DFT results

r²SCAN run on PtAg in No. 129 finished: bulk resistivity × MFP, basal plane = 7.318 10⁻¹⁶ Ω m², ρλ product along [001] = 16.41 10⁻¹⁶ Ω m²
PBEsol0 run on Sn2CaTe3 in No. 71, on the lattice of CaPb2Te3 finished: calculated band gap = 1.52 eV
GGA-PBEsol run on VZr5N6 in No. 164 (remark: not the ground state; doubtful) finished: elastic stiffness coefficient c33 = 439.8 GPa, elastic stiffness coefficient c44 = 197.1 GPa, ν (Hill average) = 0.262, longitudinal wave velocity of the polycrystalline aggregate = 8.129 km/s, vt (polycrystal) = 4.615 km/s, Debye temperature (elastic) = 682.1 K
PBEsol0 run on PdCaO3 in No. 12 finished: calculated minimum direct energy gap = 4.055 eV